Computed values

Crystal, Case, Functional, Remark, Result
aqueous-phase OH⁻ attack cleaving the Hf–N linkage of the HfF3-NH2 cluster representing an oxidized hafnium nitride surface, "3 further explicit waters, etchant at 1 mol/L, hydrolysis", ωB97M-V/SMD//B3LYP-D4, this method missed its lab check; includes the metal's uptake of water; the metal may hold too few waters, "Gibbs free energy of the reactant complex relative to the separated reactants at 25 °C -204.3 kJ mol⁻¹; transition-state Gibbs energy with respect to the separated reactants (Hf–N scission, 25 °C) -154.9 kJ mol⁻¹; G(product complex) − G(separated reactants) at 25 °C -195.6 kJ mol⁻¹"
the aqueous cleavage of the Ga-O bond of GaF2(H2O)-OGa(OH)2(H2O) (a cluster model of Ga2O3) by HCl, "3 further explicit waters, etchant at 1 mol/L, its parts already together, a path on which the metal first binds the new group", ωB97M-V/SMD//B3LYP-D4, "this method missed its lab check; includes the metal's uptake of water; the metal may hold too few waters; forms with a further bridge, which can be much lower, were left out", "Gibbs free energy of the reactant complex relative to the separated reactants at 25 °C -59.4 kJ mol⁻¹; relative Gibbs energy of TS1 (Ga-Cl formation, 25 °C, separated reactants taken as zero) -23.3 kJ mol⁻¹; Gibbs energy with respect to the infinitely separated reactants of the intermediate with the bond intact and a new group other than water coordinated to the metal at 25 °C -64.5 kJ mol⁻¹; free energy of the second transition state (Ga–O bond breaking) relative to the isolated reactants at 25 °C -30.7 kJ mol⁻¹"
aqueous-phase Si–N bond cleavage by H2O in the silicon nitride model cluster SiF3-NHSiH3, "2 further explicit waters, in pure water, associative path", PBE0-D3(BJ)/SMD//B3LYP-D4, this method missed its lab check, "Gibbs free energy of the reactant complex relative to the separated reactants at 25 °C 18.2 kJ mol⁻¹; relative Gibbs energy of TS1 (Si-O formation, 25 °C, separated reactants taken as zero) 24.7 kJ mol⁻¹; Gibbs free energy of the first intermediate (adduct) relative to the separated reactants at 25 °C 7.8 kJ mol⁻¹; Gibbs free energy of TS2 (Si–O bond formation) relative to the separated reactants at 25 °C 48.9 kJ mol⁻¹; Gibbs free energy of the second intermediate (adduct) relative to the separated reactants at 25 °C 47.4 kJ mol⁻¹; ΔG(isolated reactants → TS3) at 25 °C with Si-O bond breaking and H transfer in TS3 47.7 kJ mol⁻¹"
the aqueous cleavage of the Si-N bond of Si(CH3)(NH2)2-NHSiH3 (a cluster model of SiCN) by two HF, "3 further explicit waters, etchant at 1 mol/L, its parts already together, associative path", r2SCAN-D4/SMD//B3LYP-D4, this method missed its lab check, "Gibbs free energy of the reactant complex relative to the separated reactants at 25 °C -11.4 kJ mol⁻¹; Gibbs free energy of the first intermediate (adduct) relative to the separated reactants at 25 °C -44.4 kJ mol⁻¹; Gibbs free energy of the second intermediate (adduct) relative to the separated reactants at 25 °C -74.8 kJ mol⁻¹; Gibbs free energy of TS3 (Si-F bond formation) relative to the separated reactants at 25 °C -54.6 kJ mol⁻¹; free energy of adduct intermediate IM3 with respect to the isolated reactants at 25 °C -87.1 kJ mol⁻¹; fourth transition-state free energy with respect to infinitely separated reactants (hydrogen transfer, 25 °C) -66.6 kJ mol⁻¹"
the aqueous cleavage of the Al-O bond of AlF2(H2O)-OAl(OH)2(H2O) (a cluster model of Al2O3) by H3PO4, "3 further explicit waters, etchant at 1 mol/L, a path on which the metal first binds the new group", LC-ωPBE-D3(BJ)/SMD//B3LYP-D4, "this method missed its lab check; includes the metal's uptake of water; the metal may hold too few waters; forms with a further bridge, which can be much lower, were left out", "Gibbs free energy of the reactant complex relative to the separated reactants at 25 °C -46.0 kJ mol⁻¹; relative Gibbs energy of TS1 (Al-O formation, 25 °C, separated reactants taken as zero) -19.4 kJ mol⁻¹; Gibbs energy with respect to the infinitely separated reactants of the intermediate with the bond intact and a new group other than water coordinated to the metal at 25 °C -58.6 kJ mol⁻¹; free energy of the second transition state (Al–O bond breaking) relative to the isolated reactants at 25 °C -20.5 kJ mol⁻¹; G(product complex) − G(separated reactants) at 25 °C -51.0 kJ mol⁻¹"
"Si-Cl scission by HF2⁻ (aq., Si(SiH3)3-Cl cluster for post-halogen-etch Si)", "6 further explicit waters, etchant at 1 mol/L, associative path", r2SCAN-D4/SMD//B3LYP-D4, this method missed its lab check, Gibbs free energy of the reactant complex relative to the separated reactants at 25 °C 23.2 kJ mol⁻¹; free energy of the adduct intermediate relative to the isolated reactants at 25 °C 0.9 kJ mol⁻¹; G(product complex) − G(separated reactants) at 25 °C -16.9 kJ mol⁻¹
"aqueous hydrolysis, with H3PO4 assisting, of the Si-O bond joining Si(CH2CH2CF3)(CH3)2 and OSiH3 in a silylated-oxide or low-k-film cluster model", "3 further explicit waters, etchant at 1 mol/L, direct path with no adduct", PBE0-D3(BJ)/SMD//B3LYP-D4, this method missed its lab check, "Gibbs free energy of the reactant complex relative to the separated reactants at 25 °C 21.2 kJ mol⁻¹; Gibbs energy at 25 °C of the activated complex (forming Si···O, breaking Si···O, transfer of 2 H) minus that of the isolated reactants 105.8 kJ mol⁻¹; G(product complex) − G(separated reactants) at 25 °C 29.4 kJ mol⁻¹"
"breaking of the Si-O bond in a cluster model of SiO2, Si(OH)F2-OSiH3, on reaction with HF in the aqueous phase", "2 further explicit waters, etchant at 1 mol/L, associative path", ωB97M-V/SMD//B3LYP-D4, this method missed its lab check, "Gibbs free energy of the reactant complex relative to the separated reactants at 25 °C 19.7 kJ mol⁻¹; relative Gibbs energy of TS1 (Si-F bond forming and H transfer, 25 °C, separated reactants taken as zero) 35.4 kJ mol⁻¹; Gibbs free energy of the first intermediate (adduct) relative to the separated reactants at 25 °C 17.8 kJ mol⁻¹; Gibbs free energy of the second intermediate (adduct) relative to the separated reactants at 25 °C 26.5 kJ mol⁻¹; free energy of the third transition state (Si-O bond breaking) with respect to the isolated reactants at 25 °C 31.8 kJ mol⁻¹; G(product complex) − G(separated reactants) at 25 °C 28.5 kJ mol⁻¹"
acid hydrolysis of the Ge–Si bond in the SiGe cluster model Ge(SiH3)2(OH)-SiH3 by aqueous H3O⁺, "3 further explicit waters, etchant at 1 mol/L, direct path with no adduct", ωB97M-V/C-PCM//B3LYP-D4, "this method missed its lab check; probably too high, as the hydronium must stay beside the bond", "Gibbs free energy of the reactant complex relative to the separated reactants at 25 °C 17.5 kJ mol⁻¹; ΔG(separated reactants → TS, 25 °C) for concerted Ge–O formation, Ge–Si cleavage and H transfer 188.6 kJ mol⁻¹; G(product complex) − G(separated reactants) at 25 °C 14.8 kJ mol⁻¹"
the aqueous cleavage of the Si-O bond of Si(OH)3-OSi(OH)2F (a cluster model of SiO2) by water, "3 further explicit waters, in pure water, associative path", ωB97M-V/C-PCM//B3LYP-D4, this method missed its lab check, "Gibbs free energy of the reactant complex relative to the separated reactants at 25 °C -1.4 kJ mol⁻¹; relative Gibbs energy of TS1 (Si-O formation, 25 °C, separated reactants taken as zero) 50.4 kJ mol⁻¹; Gibbs free energy of the first intermediate (adduct) relative to the separated reactants at 25 °C 51.1 kJ mol⁻¹; Gibbs free energy of the second intermediate (adduct) relative to the separated reactants at 25 °C 85.4 kJ mol⁻¹; G(product complex) − G(separated reactants) at 25 °C 16.6 kJ mol⁻¹"
"breaking of the Al-N bond in a cluster model of AlN, AlCl2(H2O)-NH2, on reaction with HF in the aqueous phase", "3 further explicit waters, etchant at 1 mol/L, a path on which the metal first binds the new group", ωB97M-V/SMD//B3LYP-D4, this method missed its lab check; includes the metal's uptake of water; the metal may hold too few waters, "Gibbs free energy of the reactant complex relative to the separated reactants at 25 °C -20.1 kJ mol⁻¹; relative Gibbs energy of TS1 (Al-F formation, 25 °C, separated reactants taken as zero) 36.1 kJ mol⁻¹; Gibbs energy with respect to the infinitely separated reactants of the intermediate with the bond intact and a new group other than water coordinated to the metal at 25 °C -48.8 kJ mol⁻¹; ΔG‡ of the second TS (Al–N scission with H transfer, 25 °C) measured from the separated reactants 8.6 kJ mol⁻¹; G(product complex) − G(separated reactants) at 25 °C -45.5 kJ mol⁻¹"
Si–H cleavage of SiH2(OH)-H by F⁻ (in water), "3 further explicit waters, etchant at 1 mol/L, associative path", PBE0-D3(BJ)/SMD//B3LYP-D4, this method missed its lab check, "Gibbs free energy of the reactant complex relative to the separated reactants at 25 °C 16.1 kJ mol⁻¹; relative Gibbs energy of TS1 (Si-F formation, 25 °C, separated reactants taken as zero) 44.6 kJ mol⁻¹; Gibbs free energy of the first intermediate (adduct) relative to the separated reactants at 25 °C 31.4 kJ mol⁻¹; ΔG of the second intermediate vs. separated reactants (bond broken, new group bound to the center, 25 °C) 76.3 kJ mol⁻¹; free energy of the H-transfer transition state TS3 relative to the isolated reactants at 25 °C 86.5 kJ mol⁻¹; G(product complex) − G(separated reactants) at 25 °C -41.3 kJ mol⁻¹"